parallel-aligned WS₂ bilayer undergoing in-plane interlayer translation from AbA BcB to AbA CaC registry, strain: -1% biaxial, stacking order: bottom → top, anions: uppercase by rev-vdW-DF2 (remark: not checked against measurements) -> lattice parameter fixed to that of the isolated monolayer at the same strain 3.138 angstrom, change in the electrostatic potential discontinuity, top-side minus bottom-side vacuum 115.0 mV, out-of-plane 2D switchable polarisation (magnitude of ΔPz/2) 0.509 pC/m, monolayer 2D elastic constant C11 161.9 N/m, monolayer 2D elastic constant C12 33.2 N/m
parallel-aligned WSe₂ bilayer undergoing in-plane interlayer translation from AbA BcB to AbA CaC registry, strain: -4% biaxial, stacking order: bottom → top, anions: uppercase by rev-vdW-DF2 (remark: not checked against measurements) -> lattice parameter fixed to that of the isolated monolayer at the same strain 3.167 angstrom, change in the electrostatic potential discontinuity, top-side minus bottom-side vacuum 74.0 mV, out-of-plane 2D switchable polarisation (magnitude of ΔPz/2) 0.328 pC/m, monolayer 2D elastic constant C11 172.1 N/m, monolayer 2D elastic constant C12 30.0 N/m